Computed values

## LaBi2Te2I5 in No. 6
HSE06+D3 results
energy of formation: -0.9 eV per atom